First-principles data

According to r2SCAN, orthorhombic Y2AlSi2 (space group #71) has a density of 4.26 g/cm³, an energy above competing phases of -7 meV/atom, a cohesive energy of 5.01 eV/atom and a states at Fermi level of 0.47 per eV per atom. At the r2SCAN level, Sc5VRu6 (space group Cmmm) shows a density of 7.76 g/cm³, an energy above competing phases of 2 meV/atom, a cohesive energy of 5.77 eV/atom and a states at Fermi level of 0.65 per eV per atom. At the r2SCAN level, Fe4AlGe (space group P3m1) (no spin) shows a density of 8.15 g/cm³, a cohesive energy of 4.03 eV/atom and a states at Fermi level of 1.49 per eV per atom. According to r2SCAN+U, alpha-gallia (space group #167) has a density of 6.46 g/cm³ and an energy above competing phases of 18 meV/atom. Experimentally, it has a density of 6.44 g/cm³ (corundum, calculated from unit cell). According to r2SCAN, rhombohedral Ti2VC2 (space group #166) has a density of 4.98 g/cm³, an energy above competing phases of 116 meV/atom, a cohesive energy of 6.57 eV/atom and a states at Fermi level of 0.61 per eV per atom. According to r2SCAN+rVV10, monoclinic Mg2ZnS3 (space group #9) has a density of 2.71 g/cm³, an energy above competing phases of 50 meV/atom and a cohesive energy of 3.83 eV/atom. At the r2SCAN+rVV10 level, monoclinic CuCrAs2S6 (space group #14) shows a density of 3.66 g/cm³, an energy above competing phases of 137 meV/atom and a cohesive energy of 3.55 eV/atom. At the r2SCAN+D4 level, monoclinic Hg2TeI3 (space group #14) shows a density of 6.67 g/cm³ and an energy above competing phases of -5 meV/atom. According to r2SCAN, Gd(SO4)F (space group P21/c) has a density of 5.26 g/cm³, an energy above competing phases of 22 meV/atom and a cohesive energy of 5.43 eV/atom. According to rev-vdW-DF2, monoclinic TiS3 (titanium trisulfide) (space group #11) has a density of 3.25 g/cm³ and an energy above competing phases of -40 meV/atom. In the lab, it shows a density of 3.22 g/cm³ (pycnometry). According to r2SCAN, cubic SrCu3Ru4O12 (space group #204) has a density of 7.04 g/cm³, an energy above competing phases of -1 meV/atom, a cohesive energy of 4.92 eV/atom and a states at Fermi level of 0.31 per eV per atom. According to r2SCAN, tetragonal Nd4GeSe3 (space group #139) has a density of 6.78 g/cm³, an energy above competing phases of -5 meV/atom and a states at Fermi level of 0.35 per eV per atom. According to B3LYP, rhombohedral Zn8In7AlP8S8 (space group #160) has a density of 4.08 g/cm³ and an energy above competing phases of 52 meV/atom. According to r2SCAN, orthorhombic ordered Ta0.0625Nb0.9375B (space group #35) has a density of 7.95 g/cm³, an energy above competing phases of 0 meV/atom, a cohesive energy of 7.21 eV/atom and a states at Fermi level of 0.22 per eV per atom. At the r2SCAN level, cubic Nb3Cd2N (space group #213) shows a density of 9.10 g/cm³, an energy above competing phases of 100 meV/atom, a cohesive energy of 4.80 eV/atom and a states at Fermi level of 0.22 per eV per atom. At the r2SCAN+U level, double perovskite Ca2CrSbO6 shows a density of 5.06 g/cm³ and an energy above competing phases of -12 meV/atom. According to PBEsol, tetragonal Zn15Sn16BSb32 (space group #81) has a density of 5.73 g/cm³, an energy above competing phases of 31 meV/atom and a states at Fermi level of 0.11 per eV per atom. According to r2SCAN+rVV10, marcasite-type osmium diantimonide has a density of 11.16 g/cm³, an energy above competing phases of -62 meV/atom and a cohesive energy of 4.73 eV/atom. In the lab, it shows a density of 11.31 g/cm³ (loellingite). According to r2SCAN, La4Bi2O9 (space group P1) has a density of 6.22 g/cm³, an energy above competing phases of 96 meV/atom and a cohesive energy of 5.88 eV/atom. According to r2SCAN, tetragonal RuAl2 (space group #139) has a density of 6.26 g/cm³, an energy above competing phases of 20 meV/atom, a cohesive energy of 5.24 eV/atom and a states at Fermi level of 0.04 per eV per atom. Measurements on RuAl2 (Fddd) find a density of 6.206 g/cm³ (X-ray). According to r2SCAN, rhombohedral YGaO3 (space group #148) has a density of 5.76 g/cm³, an energy above competing phases of 162 meV/atom and a cohesive energy of 5.97 eV/atom. At the r2SCAN level, hexagonal Mg5Pd2 (space group #194) shows a density of 4.20 g/cm³, an energy above competing phases of -4 meV/atom, a cohesive energy of 2.86 eV/atom and a states at Fermi level of 0.38 per eV per atom. At the optB86b-vdW level, YAl15As16S48 (space group Cm) shows a density of 3.09 g/cm³ and an energy above competing phases of 53 meV/atom. At the r2SCAN level, rhombohedral ScTi3N4 (space group #166) shows a density of 5.14 g/cm³, an energy above competing phases of 3 meV/atom, a cohesive energy of 6.66 eV/atom and a states at Fermi level of 0.34 per eV per atom.